Calculated properties

Crystal; Symmetry; System; Method; Result
ZrSi2; Cmcm, #63; (100) slab, 5.5 Å film; PBEsol; DOS within ~0.2 eV of E_F 0.801 states/eV per atom
Ta5NbS8; Pm, #6; -; LDA; DOS within ~0.4 eV of E_F 0.407 states/eV per atom
SrAu2Ga2Sn; P-3m1, #164; (11-20) slab, 4.5 Å film; HSE12s; DOS within ~0.2 eV of E_F 0.442 states/eV per atom
SrBiAs; Cmcm, #63; (001) slab, 6.5 Å film; SG4; vacuum work function 3.58 eV